First-principles data

According to vdW-DF2, Cs3RbK2BiAs (P3m1) has a formation energy of -0.4 eV per atom.
According to optPBE-vdW, Fe7Co2 (P-3m1) (+1% biaxial strain in the (0001) plane) has a volume of 12 Å³ per atom.
According to MEAM (force field), Mo3Pt5 (Cmmm) (remark: doubtful: it relaxed to a cell whose proportions differ from the given one's by over 8%) has a volume of 15 Å³ per atom.
According to HSE06+D3, NbF5 (P4/n) (under 6 GPa) has a lattice constant a of 5.864 Å, a lattice constant c of 4.107 Å, a density of 4.418 g/cm³, a mean distance to the nearest neighbour of 1.851 Å, a shortest distance from F to its first shell of neighbours of 1.847 Å and a longest distance from F to its first shell of neighbours of 1.875 Å. In the lab, NbF5 (monoclinic, C2/m) at ambient pressure shows a density of 3.54 g/cm³ (calculated from X-ray cell).